## rhombohedral CsB2NbO6 (R-3m, no. 166)
G0W0+BSE results
binding energy of the lowest zero-momentum exciton: 1.185 eV
BSE refractive index at 589 nm: 1.862

## rhombohedral AgCNS (R3m, no. 160)
HSE06+BSE results
binding energy of the lowest zero-momentum exciton: 0.706 eV
optical gap (lowest bright exciton): 3.110 eV
BSE refractive index at 589 nm: 2.066

## tetragonal BeO (P42/mnm, no. 136)
HSE06+BSE results
binding energy of the lowest zero-momentum exciton: 0.964 eV
BSE refractive index at 589 nm: 1.756
measured: BeO (bromellite (wurtzite type), P63mc): refractive index = 1.719 (at 589 nm); BeO (wurtzite, P63mc): exciton binding energy = 175 meV

## BaCaO4 (C2/m)
G0W0+BSE results
binding energy of the lowest zero-momentum exciton: 2.181 eV
BSE refractive index at 589 nm: 1.815